Calculated properties

When GeSn11 in P31m (+4.5% shear strain between [0001] and [1-100]) is calculated with GFN1-xTB (tight binding), the energy relative to the unstrained structure is 3.567 meV per atom and the tangential stress is 0.752 GPa. When ordered Sn0.5Si0.5C3 in Amm2 (ε = +2% along [010], all other strain components zero) is calculated with r²SCAN+rVV10, the energy relative to the unstrained structure is 0.396 meV per atom and the σ (uniaxial, tension positive) is 0.548 GPa. We ran GFN1-xTB (tight binding) on 1T-PtS2 in P-3m1 (+2.25% shear strain between [1-100] and [0001]) (remark: doubtful: it relaxed to a cell whose proportions differ from the given one's by over 8%) and found that its energy relative to the unstrained structure is -49.00 meV per atom and its tangential stress is 1.946 GPa. We ran GGA-PBEsol on ordered InP0.5As0.5 in Pm (+0.8% (001) biaxial strain) and found that its energy relative to the unstrained structure is 1.136 meV per atom and its ⟨σ∥⟩ (tension positive) is 0.825 GPa.